DFT results

Within r2SCAN+rVV10//rev-vdW-DF2, platinum silicide (001) (Pnma, #62) (outer planes as cut: Pt/Pt/Si/Si at depths of 0.0/0.7/1.3/2.3 Å, axes: 5.7 × 3.6 × 6.0 Å) (remark: not checked against measurements) is found to have a work function of 5.1 eV. Measurements on PtSi (Pnma) find a work function of 5.4 eV (300 K).
Within r2SCAN, N on O's site in amorphous In-Ga-Zn oxide (In:Ga:Zn = 5:1:6) (at an O site originally bonded to Ga at 1.84 Å, In at 2.06 Å, In at 2.16 Å, Fermi level at the conduction band minimum, against ½N2 and ½O2) (remark: a learned potential made the glass; not checked against measurements, and a related check on crystals missed; a single hole may be bound too weakly; one site in one model) is found to have a formation energy (charge 0) of 4.59 eV.
An O atom (bonded to 1 In, 1 Ga and 2 Zn; 2.83 Å from the defect) at an O vacancy (charge 0; the missing O was bonded to 2 In and 2 Zn; nearest metals Zn at 1.6 Å, In at 1.9 Å, In at 2.2 Å, Zn at 2.4 Å and In at 3.5 Å) in amorphous phase of In-Ga-Zn-O with 2:1:1 cation stoichiometry was studied in HSE06 on r2SCAN geometries (remark: such values missed their lab check; a learned potential made the glass), where its quadrupole coupling C_Q of ¹⁷O equals 3.14 MHz.
the product complex of the gas-phase ligand exchange TiCl4 + Zn(C2H5)2 → Ti(C2H5)Cl3 + Zn(C2H5)Cl (singlet) was studied in ωB97X-D3(BJ), where its Cl-Zn Mayer bond order (additional bond between the two reactants) equals 0.51 and its total Hirshfeld charge on the first reactant's atoms equals -0.30 e.
Within r2SCAN+rVV10, the reaction Si2H6(g) → Si2H5* + H* (dissociative adsorption) at the two atoms of one dimer (bare Ge and bare Ge) on clean Si(001)-(2×1) with a top layer of Ge (2.36 nm² surface cell) is found to have a length of the new Si-Ge bond in the product of 2.38 Å and a length of the new H-Ge bond in the product of 1.54 Å.
the oxidation of the Ge–Si bond in SiGe (modeled as the cluster Ge(SiH3)(OH)2-SiH3) by H2O2 together with H3O⁺ in water (nonconcerted oxidation, 3 additional explicit H₂O, 1 M preformed etchant complex) was studied in ωB97M-V/SMD//B3LYP-D4 (remark: this method missed its lab check), where its Gibbs energy of the reactant complex relative to the separated reactants (25 °C) equals 5.6 kJ/mol, its Gibbs energy of the first intermediate relative to the separated reactants (with the bond whole, 25 °C) equals 70.4 kJ/mol, its Gibbs energy of the second transition state relative to the separated reactants (Ge-Si breaks, 25 °C) equals 82.9 kJ/mol, its Gibbs energy of the second intermediate relative to the separated reactants (with the bond broken and nothing in its place, 25 °C) equals -1.4 kJ/mol, its Gibbs energy of the third transition state relative to the separated reactants (Ge-O forms, O-O breaks and 2 H transfers, 25 °C) equals 58.4 kJ/mol and its Gibbs energy of the product complex relative to the separated reactants (25 °C) equals -452.0 kJ/mol.
Within PBE0-D3(BJ)/SMD//B3LYP-D4 with no outer waters, the aqueous conversion of [Al(H3SiO4)2(H2O)4]⁺ (octahedral, singlet, ligand bound by 2 O, protonated at O ×6) to [Al(H3SiO4)2(H2O)3]⁺ (trigonal bipyramidal, singlet, ligand bound by 2 O, protonated at O ×6) (balanced by liquid water; ligand, in any protonation state: silicate) (remark: not checked against measurements) is found to have a standard Gibbs energy change at 25 °C of 3.4 kJ/mol.
the cleavage of adsorbed SiCl3 into adsorbed SiCl2 and one Cl adatom on the Si-terminated (021) face of TiSi2 in the C49 structure (lattice constants ordered a < c < b) was studied in harmonic transition-state theory on rev-vdW-DF2 (remark: this method missed its lab check on barriers), where its log10 of the forward rate constant in s⁻¹ (200 °C) equals 8.8, its log10 of the forward rate constant in s⁻¹ (300 °C) equals 9.5, its log10 of the forward rate constant in s⁻¹ (400 °C) equals 9.9 and its log10 of the backward rate constant in s⁻¹ (300 °C, per site at unit coverages) equals 4.3.